First-principles data

| crystal | symmetry | method | mean atomic volume [Å^3/atom] |
|---|---|---|---|
| Pr3Ni6Ga2 | Im-3m | DFT (r2SCAN) | 16.8 |